Sr2RuHgO6 (No. 12) was studied in WC, where its N(E) within ~0.2 eV of EF equals 0.477 states/eV per atom, its DOS spin polarization near EF equals 94.72 % and its maximum atom-resolved spin moment equals 1.202 Bohr magnetons. Al4Sb3As (No. 166) (under an applied pressure of 4.5 GPa) was studied in AM05, where its N(E) within ~0.2 eV of EF equals 0.382 states/eV per atom. Ti3Mo2 (R-3m) (+1% biaxial strain in the (0001) plane) was studied in r²SCAN-L, where its N(E) within ~0.2 eV of EF equals 1.288 states/eV per atom, its ΔE vs. the undeformed cell equals 2.415 meV atom⁻¹ and its average in-plane stress (tensile positive) equals 2.846 GPa. ScPt2 (I4/mmm) was studied in r²SCAN+D3(BJ)+SOC, where its N(E) within ~0.2 eV of EF equals 0.659 states/eV per atom and its ⟨vF⟩ equals 3.304 10⁵ m/s.